Relaxed structures from a DFT study of these cases:
- an O vacancy with added 2 H near the interface of SiO2 on GaN(1-100)
- an O vacancy near the interface of SiO2 on GaN(1-100)

They can include metastable forms and reference structures, such as a clean host or a free molecule. Learned potentials proposed many of the starting structures, and made any amorphous part.

A periodic cell (Ga80H6N80O69Si35), relaxed in r2SCAN:
270
Lattice="12.7344 0 0 0 10.3688 0 -0.7418 0.9081 25.2844" pbc="T T T"
N 10.893 4.71 0.415
Ga 10.905 2.737 0.593
N 4.574 4.846 0.626
Ga 1.393 8.05 0.606
N 10.851 9.897 0.647
N 1.464 10.041 0.598
Ga 1.404 2.802 0.686
N 7.712 4.616 0.692
N 1.396 4.755 0.669
Ga 10.932 7.943 0.653
Ga 7.738 8.022 0.692
Ga 4.594 2.889 0.803
Ga 4.551 8.065 0.801
N 4.623 10.02 0.826
Ga 7.732 2.705 0.945
N 7.699 9.991 0.901
Ga 12.52 0.244 1.496
Ga 9.335 5.369 1.546
Ga 12.481 5.43 1.471
N 12.511 2.194 1.572
Ga 2.969 5.486 1.595
N 9.341 7.317 1.625
N 12.55 7.382 1.587
Ga 9.346 0.217 1.724
Ga 2.986 0.288 1.691
N 2.982 2.239 1.683
N 9.405 2.162 1.725
Ga 6.17 5.431 1.653
N 2.921 7.428 1.671
N 6.16 7.375 1.684
Ga 6.149 0.272 1.837
N 6.112 2.211 1.834
N 12.501 4.791 3.348
Ga 12.508 2.828 3.414
N 2.971 4.816 3.434
N 9.34 4.78 3.42
Ga 12.531 8.012 3.424
N 12.527 9.976 3.373
Ga 9.369 2.828 3.521
Ga 2.966 2.86 3.503
N 6.151 4.807 3.494
Ga 2.941 8.03 3.501
Ga 6.157 8.004 3.523
Ga 9.347 7.975 3.466
N 9.348 9.933 3.525
N 2.966 9.987 3.498
Ga 6.148 2.858 3.608
N 6.148 9.953 3.609
Ga 1.35 5.433 4.338
Ga 10.939 5.424 4.344
Ga 10.961 0.227 4.378
Ga 1.351 0.254 4.369
N 1.355 2.21 4.376
N 10.959 2.184 4.408
Ga 4.546 5.448 4.404
Ga 7.762 5.427 4.4
N 1.355 7.384 4.411
N 4.539 7.393 4.425
N 7.76 7.371 4.423
N 10.955 7.373 4.386
Ga 7.768 0.233 4.455
Ga 4.539 0.253 4.457
N 4.536 2.208 4.458
N 7.773 2.193 4.451
Ga 1.359 2.839 6.215
Ga 10.936 2.833 6.234
N 1.36 4.795 6.19
N 4.556 4.801 6.242
N 7.746 4.792 6.247
N 10.923 4.789 6.195
Ga 1.369 8.021 6.249
Ga 10.952 8.011 6.231
N 1.367 9.976 6.21
N 10.947 9.965 6.219
Ga 4.55 2.848 6.274
Ga 7.761 2.838 6.276
Ga 4.544 8.023 6.268
Ga 7.754 8.014 6.261
N 4.546 9.973 6.272
N 7.756 9.966 6.277
N 2.947 2.198 7.143
N 12.514 2.191 7.149
Ga 2.948 5.438 7.139
Ga 12.507 5.428 7.136
N 6.157 2.205 7.172
N 9.354 2.197 7.183
Ga 6.148 5.434 7.177
Ga 9.348 5.425 7.161
N -0.202 7.38 7.197
N 2.951 7.389 7.202
N 6.144 7.384 7.173
N 9.362 7.376 7.155
Ga -0.209 10.605 7.152
Ga 2.946 10.612 7.159
Ga 6.149 10.615 7.164
Ga 9.362 10.609 7.156
Ga -0.23 2.835 8.974
Ga 2.953 2.843 8.962
Ga 9.34 2.84 9.023
Ga 6.157 2.855 9.001
N -0.242 4.79 8.97
N 2.948 4.797 8.969
N 6.133 4.808 9.034
N 9.334 4.789 9.007
Ga 6.137 8.022 9.012
Ga 9.37 8.019 8.985
N -0.209 9.957 8.982
N 2.962 9.969 8.986
N 6.144 9.975 8.986
N 9.353 9.975 8.987
Ga -0.181 8.009 9.053
Ga 2.957 8.023 9.061
N 1.365 2.156 9.839
N 4.556 2.209 9.876
N 10.932 2.201 9.943
Ga 1.353 5.439 9.889
Ga 4.509 5.45 9.942
N 7.764 7.367 9.861
N 10.95 7.364 9.943
Ga 1.377 10.57 9.917
Ga 4.55 10.614 9.903
Ga 7.74 10.632 9.871
Ga 10.947 10.61 9.905
N 7.737 2.22 9.951
Ga 7.749 5.416 9.952
Ga 10.922 5.41 9.956
N 4.55 7.4 9.991
N 1.401 7.387 10.077
Ga 1.36 2.833 11.614
Ga 7.785 8.041 11.645
Ga 4.534 2.884 11.671
N 1.312 4.757 11.655
N 1.388 9.929 11.742
N 10.951 9.948 11.717
N 4.551 9.988 11.719
N 7.733 9.989 11.671
Ga 7.716 2.852 11.807
Ga 10.943 2.858 11.78
N 4.437 4.843 11.786
N 7.743 4.792 11.821
N 10.898 4.802 11.811
Ga 10.965 7.997 11.764
Ga 4.597 8.051 11.848
Ga 1.429 8.015 12.015
N 2.944 2.204 12.511
N -0.163 2.118 12.613
N 9.337 2.157 12.642
N 6.268 7.354 12.618
Ga 6.148 10.57 12.65
Ga 9.336 10.592 12.588
N 6.093 2.165 12.709
Ga 6.091 5.399 12.687
N 9.331 7.428 12.65
Ga -0.202 10.524 12.684
Ga 2.967 10.573 12.698
Ga -0.183 5.359 12.768
Ga 9.331 5.447 12.81
Ga 2.779 5.454 12.805
N -0.238 7.32 12.886
N 3.165 7.501 13.098
H 9.358 2.431 13.627
H 1.739 5.634 13.976
Si 0.009 2.735 14.238
Si 2.946 2.715 14.161
H 3.134 4.182 14.214
O 5.87 4.412 14.214
O 6.122 9.581 14.187
O 9.207 9.788 14.19
H 2.859 10.336 14.196
Si 5.778 2.821 14.322
O -0.307 4.294 14.255
Si 6.404 8.008 14.256
Si 9.247 8.191 14.255
O -0.187 9.598 14.263
Si 12.177 8.058 14.499
O 9.39 5.048 14.592
O 4.323 2.229 14.832
O 1.512 2.378 14.8
Si 3.664 7.529 14.868
O 7.854 7.636 14.901
O 10.632 7.747 14.939
O 5.245 7.134 14.961
O 11.687 1.841 15.066
O 6.753 2.186 15.4
O 0.199 7.354 15.735
O 3.675 8.943 15.699
O 2.962 6.408 15.824
Si 9.346 4.708 16.161
O 10.334 3.479 16.517
Si 11.35 2.261 16.586
O 7.886 4.173 16.587
Si 7.272 2.717 16.835
O 8.231 1.487 17.178
O 9.686 5.852 17.248
O -0.012 2.742 17.275
Si 3.919 9.175 17.301
O 10.765 1.008 17.417
Si 0.144 7.57 17.354
Si 2.848 6.402 17.461
O 0.454 9.149 17.537
O 2.829 10.313 17.689
O 1.298 6.566 17.897
O 6.235 2.927 18.038
O 3.662 7.71 17.965
O 5.318 9.634 18.002
Si 9.359 1.089 18.218
O 3.469 5.081 18.157
O 11.537 7.284 18.191
Si 1.452 9.986 18.479
Si 10.165 6.543 18.622
Si 0.428 2.506 18.81
O 9.022 10.05 18.849
O 0.795 0.958 19.045
O 1.665 3.453 19.071
O 8.981 7.526 19.114
O 9.44 2.275 19.319
Si 3.116 4.018 19.343
O 4.153 2.794 19.435
Si 5.743 2.549 19.523
Si 5.651 9.844 19.605
O 1.831 8.999 19.677
O 11.98 2.939 19.802
O 6.076 1.013 19.852
O 10.462 5.612 19.94
Si 8.566 8.89 19.854
O 6.948 8.956 20.055
Si 10.606 2.403 20.441
O 4.317 9.569 20.509
O 6.426 3.426 20.711
O 3.104 4.687 20.805
Si 2.922 8.78 20.831
O 3.323 7.238 20.903
O 10.872 0.908 20.959
O 8.176 5.353 21.146
O 5.474 5.809 21.21
O 9.431 9.072 21.231
Si 9.776 5.093 21.325
O 10.092 3.509 21.494
Si 6.704 4.794 21.526
Si 3.876 5.887 21.522
O 12.067 8.991 21.775
Si 10.714 9.905 21.8
O 2.073 9.159 22.144
O 10.357 5.777 22.709
Si 0.591 9.298 22.788
O 3.478 5.8 23.102
O 0.32 10.886 23.108
O 6.713 4.679 23.151
O 10.535 10.424 23.315
O 2.632 0.902 23.844
O 8.215 11.052 23.821
O 8.272 6.611 23.94
O 5.431 11.084 23.884
Si 9.878 6.475 24.102
O 5.631 6.816 24.115
Si 6.902 5.853 24.242
O 0.556 8.438 24.153
Si 9.749 1.041 24.286
Si 1.097 1.299 24.259
O 10.097 2.606 24.363
O 0.789 2.863 24.365
Si 4.04 6.629 24.361
O 10.441 7.936 24.369
Si 6.865 1.18 24.543
Si 4.034 1.313 24.501
O 4.081 2.909 24.543
O 3.483 8.112 24.514
H 7.04 8.731 24.468
O 6.958 2.753 24.663
H 0.685 6.001 24.987

A periodic cell (Ga80H6N80O69Si35, charge +2), relaxed in r2SCAN:
270
Lattice="12.7344 0 0 0 10.3688 0 -0.7418 0.9081 25.2844" pbc="T T T"
N 10.896 4.709 0.417
Ga 10.908 2.735 0.595
N 4.572 4.843 0.62
Ga 10.935 7.94 0.65
Ga 1.396 8.041 0.598
N 10.855 9.893 0.642
N 1.465 10.03 0.595
Ga 1.407 2.793 0.682
N 7.715 4.618 0.705
N 1.398 4.746 0.67
Ga 7.741 8.019 0.697
Ga 4.594 2.883 0.798
Ga 4.552 8.065 0.808
N 4.624 10.017 0.832
Ga 7.734 2.702 0.945
N 7.7 9.987 0.907
Ga 12.523 0.238 1.49
Ga 9.342 5.367 1.549
Ga 12.485 5.424 1.469
N 12.514 2.188 1.575
Ga 2.969 5.479 1.593
N 9.347 7.313 1.631
N 12.552 7.376 1.587
Ga 9.35 0.213 1.722
Ga 2.986 0.282 1.691
N 2.984 2.232 1.687
N 9.408 2.158 1.729
Ga 6.168 5.428 1.653
N 2.921 7.42 1.675
N 6.161 7.37 1.69
Ga 6.15 0.269 1.839
N 6.113 2.209 1.835
Ga 12.513 2.821 3.412
N 2.974 4.809 3.439
N 9.351 4.774 3.427
N 12.508 4.784 3.354
Ga 12.535 8.006 3.42
N 12.531 9.97 3.378
Ga 9.375 2.821 3.52
Ga 2.97 2.853 3.501
N 6.154 4.801 3.5
Ga 2.943 8.023 3.5
Ga 6.161 7.999 3.523
Ga 9.354 7.97 3.464
N 9.355 9.928 3.529
N 2.968 9.98 3.506
Ga 6.151 2.852 3.607
N 6.152 9.948 3.618
Ga 1.354 5.427 4.336
Ga 10.95 5.418 4.345
Ga 1.354 0.248 4.368
Ga 10.966 0.222 4.377
N 1.359 2.203 4.387
N 10.965 2.178 4.419
Ga 4.549 5.442 4.4
Ga 7.771 5.421 4.389
N 1.358 7.378 4.421
N 4.542 7.387 4.433
N 7.766 7.364 4.428
N 10.961 7.367 4.396
Ga 4.542 0.246 4.456
Ga 7.775 0.227 4.45
N 4.539 2.2 4.467
N 7.778 2.185 4.455
Ga 1.365 2.834 6.215
Ga 10.943 2.828 6.235
N 1.368 4.79 6.203
N 7.763 4.783 6.244
N 10.942 4.784 6.211
Ga 1.372 8.015 6.247
Ga 10.956 8.006 6.23
N 1.37 9.971 6.226
N 10.952 9.96 6.234
Ga 4.556 2.841 6.273
Ga 7.771 2.83 6.269
N 4.562 4.794 6.251
Ga 4.551 8.015 6.264
Ga 7.763 8.007 6.254
N 4.55 9.966 6.288
N 7.765 9.958 6.285
Ga 2.954 5.431 7.135
Ga 9.36 5.42 7.149
Ga 12.523 5.424 7.146
Ga -0.208 10.605 7.15
N 2.953 2.192 7.16
N 6.166 2.194 7.179
N 9.359 2.19 7.197
N 12.522 2.19 7.168
Ga 6.167 5.425 7.152
N -0.197 7.376 7.214
N 2.955 7.384 7.214
N 6.153 7.375 7.179
N 9.367 7.371 7.171
Ga 2.95 10.609 7.156
Ga 6.16 10.607 7.153
Ga 9.366 10.604 7.159
Ga -0.227 2.841 8.976
Ga 2.963 2.838 8.965
Ga 6.176 2.845 8.991
Ga 9.344 2.834 9.022
N -0.21 4.795 9.011
N 2.959 4.792 8.986
N 6.171 4.795 9.014
N 9.357 4.784 9.008
Ga -0.187 8.01 9.048
Ga 6.157 8.009 9.002
Ga 9.369 8.016 8.989
N -0.211 9.96 9.005
N 2.961 9.972 9.017
N 6.162 9.96 8.994
N 9.355 9.971 9.011
Ga 2.96 8.021 9.05
N 1.369 2.182 9.878
N 4.572 2.187 9.887
Ga 4.554 5.434 9.883
Ga 7.776 5.408 9.935
Ga 10.932 5.414 9.945
Ga 1.385 5.451 9.916
N 7.767 7.362 9.893
Ga 1.361 10.593 9.901
Ga 4.582 10.602 9.869
Ga 7.747 10.625 9.887
Ga 10.942 10.612 9.917
N 7.741 2.211 9.977
N 10.937 2.2 9.957
N 4.555 7.385 9.988
N 10.952 7.369 9.969
N 1.401 7.397 10.086
Ga 1.356 2.899 11.634
Ga 4.58 2.869 11.665
N 4.554 4.81 11.714
Ga 7.78 8.036 11.671
N 4.587 9.936 11.737
N 7.724 9.985 11.705
Ga 7.724 2.841 11.823
Ga 10.93 2.853 11.775
N 1.385 4.841 11.752
N 7.798 4.78 11.811
N 10.911 4.797 11.812
Ga 4.602 7.988 11.824
Ga 10.942 8.011 11.774
N 1.363 9.915 11.787
N 10.953 9.961 11.755
Ga 1.393 7.976 11.98
Ga 2.981 10.594 12.42
N 2.948 2.186 12.473
N -0.155 2.17 12.638
Ga 6.167 5.386 12.644
Ga 9.328 10.589 12.622
N 9.339 2.153 12.669
Ga -0.224 5.378 12.733
N 6.247 7.335 12.657
N 9.327 7.429 12.691
Ga -0.227 10.566 12.725
Ga 6.174 10.562 12.713
N 6.073 2.162 12.776
Ga 2.992 5.32 12.771
Ga 9.352 5.444 12.822
N -0.24 7.329 12.918
N 3.087 7.424 13.098
H 9.377 2.435 13.651
Si 2.9 2.046 14.182
O 6.018 4.479 14.216
H 2.945 4.702 14.171
O 6.046 9.534 14.229
O 9.158 9.78 14.223
Si 0.019 2.818 14.252
O -0.1 4.408 14.28
Si 6.365 7.964 14.3
Si 9.226 8.185 14.297
O -0.148 9.618 14.303
H 2.995 10.838 14.25
Si 5.756 2.918 14.356
Si 12.167 8.085 14.505
O 9.56 5.07 14.596
O 1.493 2.373 14.826
O 4.207 2.618 14.847
Si 3.62 7.598 14.786
O 7.824 7.607 14.93
O 5.147 7.119 15.016
O 10.638 7.794 14.986
O 11.63 1.985 15.051
O 6.544 2.152 15.501
H 1.674 6.656 15.613
O 3.573 9.01 15.598
O 0.232 7.349 15.749
O 2.671 6.534 15.798
Si 9.386 4.725 16.16
O 7.924 4.105 16.394
Si 11.374 2.314 16.618
O 10.432 3.594 16.654
Si 7.28 2.711 16.829
O 8.263 1.482 17.095
Si 3.875 9.255 17.224
O 0.072 2.688 17.253
O 9.553 5.896 17.256
O 10.78 1.04 17.401
Si 0.054 7.626 17.402
O 0.36 9.199 17.544
Si 2.781 6.462 17.588
O 2.737 10.341 17.589
O 3.681 7.748 17.836
O 1.234 6.637 17.947
O 5.257 9.71 17.933
O 6.392 3.036 18.117
O 3.421 5.122 18.143
Si 9.355 1.081 18.183
O 11.443 7.287 18.16
Si 1.409 10.013 18.473
Si 10.074 6.537 18.64
Si 0.434 2.517 18.822
O 9.016 10.024 18.773
O 0.813 0.976 19.106
O 1.656 3.483 19.098
O 8.915 7.522 19.152
O 9.398 2.248 19.305
O 4.18 2.818 19.309
Si 3.122 4.016 19.345
Si 5.767 2.592 19.531
O 1.849 8.967 19.59
Si 5.617 9.882 19.557
O 11.931 2.961 19.726
O 6.057 1.04 19.805
Si 8.532 8.922 19.837
O 10.432 5.607 19.931
O 6.908 8.992 19.988
Si 10.583 2.399 20.412
O 4.281 9.587 20.444
O 6.357 3.43 20.779
O 3.17 4.678 20.796
O 3.322 7.226 20.811
Si 2.906 8.772 20.793
O 10.897 0.91 20.915
O 8.166 5.329 21.153
O 5.497 5.858 21.215
O 9.393 9.13 21.205
Si 9.765 5.083 21.334
O 10.088 3.497 21.476
Si 3.9 5.913 21.513
Si 6.692 4.807 21.561
O 12.043 8.991 21.758
Si 10.702 9.924 21.783
O 2.039 9.136 22.085
O 10.354 5.77 22.706
Si 0.571 9.29 22.777
O 3.474 5.85 23.077
O 0.324 10.879 23.096
O 6.691 4.69 23.177
O 10.533 10.452 23.291
O 2.636 0.877 23.84
O 8.214 11.048 23.825
O 8.274 6.607 23.941
O 5.431 11.076 23.888
Si 9.88 6.473 24.104
O 5.63 6.831 24.13
O 0.559 8.431 24.139
Si 9.746 1.047 24.284
Si 1.102 1.286 24.255
Si 6.9 5.866 24.262
O 10.091 2.612 24.363
O 0.796 2.85 24.363
Si 4.037 6.644 24.364
O 10.442 7.937 24.362
Si 6.863 1.175 24.547
Si 4.032 1.303 24.501
O 4.069 2.9 24.539
O 3.476 8.125 24.516
H 7.053 8.727 24.474
O 6.955 2.749 24.665
H 0.688 5.993 24.988

A periodic cell (Ga80H6N80O69Si35), relaxed in r2SCAN:
270
Lattice="12.7344 0 0 0 10.3688 0 -0.7418 0.9081 25.2844" pbc="T T T"
N 10.878 4.739 0.386
Ga 10.891 2.765 0.575
N 4.567 4.876 0.642
Ga 10.918 7.97 0.628
Ga 1.378 8.075 0.609
N 10.836 9.925 0.632
N 1.454 10.064 0.58
Ga 1.391 2.826 0.666
N 7.697 4.65 0.681
N 1.385 4.78 0.653
Ga 7.717 8.05 0.665
Ga 4.582 2.916 0.794
Ga 4.537 8.099 0.798
N 4.612 10.051 0.808
Ga 7.717 2.734 0.924
N 7.685 10.018 0.879
Ga 12.507 0.272 1.481
Ga 9.323 5.398 1.526
Ga 12.467 5.455 1.452
N 12.497 2.221 1.551
Ga 2.951 5.512 1.593
N 9.32 7.345 1.587
N 12.529 7.407 1.567
Ga 9.329 0.247 1.706
Ga 2.975 0.316 1.679
N 9.389 2.191 1.703
N 2.968 2.265 1.664
Ga 6.161 5.461 1.658
N 6.148 7.404 1.667
N 2.908 7.454 1.66
Ga 6.138 0.3 1.822
N 6.102 2.239 1.817
N 12.482 4.815 3.326
Ga 12.491 2.853 3.396
N 2.952 4.838 3.423
N 9.32 4.804 3.393
Ga 9.317 8.002 3.429
Ga 12.508 8.036 3.404
N 12.508 10.001 3.353
Ga 2.949 2.883 3.489
Ga 9.348 2.853 3.502
N 6.135 4.829 3.485
Ga 6.141 8.032 3.507
Ga 2.927 8.055 3.49
N 2.952 10.012 3.481
N 9.323 9.959 3.501
Ga 6.132 2.881 3.595
N 6.131 9.98 3.59
Ga 10.917 5.447 4.319
Ga 1.329 5.457 4.322
N 10.918 7.395 4.335
Ga 1.336 0.276 4.352
Ga 4.524 0.277 4.446
Ga 7.747 0.257 4.443
Ga 10.937 0.254 4.354
N 1.338 2.232 4.355
N 4.519 2.23 4.441
N 7.755 2.216 4.434
N 10.938 2.209 4.383
Ga 4.528 5.471 4.393
Ga 7.747 5.452 4.382
N 1.337 7.407 4.379
N 4.528 7.416 4.402
N 7.741 7.396 4.401
Ga 1.342 2.86 6.198
Ga 10.906 2.855 6.212
N 1.339 4.814 6.168
N 4.539 4.818 6.224
N 7.729 4.811 6.217
N 10.893 4.807 6.166
Ga 1.348 8.037 6.219
Ga 4.534 8.043 6.249
Ga 7.724 8.037 6.245
Ga 10.897 8.036 6.172
N 1.351 9.996 6.188
N 10.912 9.99 6.189
Ga 4.531 2.867 6.263
Ga 7.737 2.858 6.263
N 4.532 9.993 6.257
N 7.728 9.989 6.263
Ga 2.933 0.258 7.148
Ga 9.332 0.261 7.143
Ga 12.499 0.264 7.109
N 2.928 2.214 7.127
N 12.49 2.215 7.114
Ga 9.322 5.447 7.138
Ga 12.478 5.447 7.103
Ga 2.928 5.457 7.12
Ga 6.137 5.454 7.15
N 9.327 7.399 7.135
N 12.47 7.393 7.082
Ga 6.125 0.262 7.167
N 6.136 2.221 7.163
N 9.327 2.217 7.168
N 2.944 7.405 7.153
N 6.128 7.405 7.168
Ga -0.259 2.845 8.943
N 2.933 4.809 8.95
N 12.458 4.792 8.94
Ga 12.464 8.043 8.91
N -0.243 9.993 8.929
Ga 2.939 2.853 8.952
Ga 6.131 2.861 8.997
Ga 9.304 2.858 9.009
N 6.138 4.815 8.989
N 9.303 4.807 8.98
Ga 2.943 8.027 9.023
Ga 6.116 8.042 9.024
Ga 9.322 8.038 8.973
N 2.954 9.981 8.973
N 6.124 9.995 8.994
N 9.317 9.995 8.974
N 1.338 2.181 9.817
Ga 1.314 5.464 9.839
N 1.277 7.397 9.782
N 4.533 2.2 9.882
N 10.901 2.217 9.91
Ga 7.729 5.435 9.943
Ga 10.89 5.431 9.914
Ga 4.529 5.478 9.873
N 7.737 7.389 9.891
N 10.913 7.382 9.889
Ga 1.354 10.585 9.88
Ga 4.527 10.594 9.937
Ga 7.715 10.648 9.886
Ga 10.926 10.629 9.868
N 7.708 2.238 9.96
N 4.546 7.427 10.006
Ga 1.33 2.868 11.589
Ga 4.506 2.916 11.662
Ga 10.913 2.862 11.74
N 1.304 4.795 11.674
N 4.49 4.868 11.699
Ga 1.48 7.916 11.705
Ga 10.982 8.018 11.708
Ga 7.788 8.06 11.688
N 1.386 9.916 11.686
N 7.718 10.013 11.697
N 10.953 9.968 11.674
Ga 7.678 2.876 11.819
N 7.73 4.816 11.812
N 10.856 4.806 11.772
N 4.533 9.967 11.779
Ga 4.552 8.023 11.99
Ga 2.864 5.889 12.341
N 2.906 2.244 12.51
N -0.196 2.135 12.593
N 9.313 2.178 12.624
N 9.378 7.45 12.647
Ga -0.187 10.513 12.639
Ga 9.347 10.615 12.562
Ga -0.251 5.393 12.673
Ga 6.086 5.456 12.678
Ga 2.919 10.57 12.714
Ga 6.132 10.579 12.705
N 6.043 2.198 12.756
Ga 9.312 5.468 12.804
N -0.231 7.331 12.8
N 6.327 7.388 12.753
H 9.363 2.451 13.608
N 3.629 7.164 13.567
Si 2.817 2.886 14.1
H 2.737 4.397 14.082
Si -0.03 2.785 14.201
O -0.205 4.376 14.209
O 5.908 4.501 14.23
Si 9.409 8.232 14.243
O -0.114 9.608 14.234
O 9.382 9.828 14.175
H 2.875 10.297 14.216
Si 5.712 2.921 14.341
O 6.212 9.611 14.264
Si 6.587 8.053 14.386
Si 12.301 8.05 14.415
O 9.369 4.985 14.58
O 1.454 2.396 14.793
O 4.187 2.558 14.852
O 10.775 7.737 14.929
O 11.617 1.947 15.047
O 8.063 7.712 14.963
Si 4.08 7.414 15.127
O 5.653 7.241 15.438
O 6.555 2.192 15.479
H 2.987 5.406 15.6
O 0.365 7.318 15.647
O 3.719 8.792 15.904
O 3.308 6.171 16.112
Si 9.293 4.696 16.158
Si 11.33 2.295 16.593
O 10.341 3.541 16.605
O 7.843 4.122 16.587
Si 7.21 2.681 16.865
O 8.218 1.466 17.118
O 9.565 5.883 17.219
O -0.005 2.706 17.288
Si 0.194 7.495 17.264
O 10.744 1.02 17.4
O 0.496 9.06 17.53
Si 3.96 9.133 17.469
Si 2.922 6.325 17.803
O 2.85 10.258 17.809
O 1.341 6.487 17.876
O 6.253 2.84 18.149
O 11.581 7.146 18.06
O 5.357 9.602 18.13
Si 9.331 1.101 18.192
O 3.723 7.653 18.158
O 3.507 5.006 18.468
Si 1.432 9.911 18.522
Si 10.164 6.529 18.562
Si 0.4 2.428 18.825
O 8.955 10.1 18.886
O 0.712 0.864 19.052
O 1.692 3.298 19.122
O 9.066 7.587 19.081
O 9.414 2.3 19.282
Si 5.781 2.46 19.64
O 4.179 2.664 19.595
Si 3.105 3.845 19.557
O 1.81 8.922 19.719
Si 5.682 9.761 19.739
O 11.964 2.922 19.8
O 10.435 5.608 19.895
Si 8.595 8.895 19.875
O 6.097 0.929 20.012
O 6.983 8.87 20.139
Si 10.566 2.417 20.422
O 4.331 9.409 20.591
O 6.461 3.371 20.794
O 10.827 0.924 20.948
O 3.196 7.089 20.898
Si 2.898 8.668 20.875
O 3.028 4.506 21.014
O 8.131 5.383 21.107
O 5.388 5.717 21.22
O 9.453 9.068 21.248
Si 9.736 5.118 21.289
O 10.049 3.532 21.463
Si 6.687 4.784 21.545
Si 3.803 5.787 21.599
O 12.072 9.012 21.764
Si 10.72 9.926 21.808
O 2.074 9.1 22.178
O 10.314 5.808 22.67
Si 0.585 9.297 22.799
O 0.335 10.892 23.086
O 6.729 4.71 23.163
O 3.426 5.799 23.172
O 10.547 10.458 23.316
O 2.63 0.931 23.821
O 8.21 11.076 23.8
O 8.253 6.665 23.927
O 5.422 11.117 23.86
Si 9.859 6.507 24.076
O 5.607 6.836 24.086
Si 1.094 1.319 24.244
Si 6.892 5.897 24.242
O 0.528 8.444 24.161
Si 9.74 1.071 24.276
O 10.084 2.636 24.341
O 0.775 2.881 24.343
O 10.432 7.965 24.338
Si 4.025 6.659 24.39
H 6.992 8.769 24.439
Si 6.857 1.205 24.523
Si 4.027 1.344 24.486
O 4.072 2.941 24.528
O 3.474 8.144 24.51
O 6.95 2.777 24.643
H 0.679 6.034 24.974
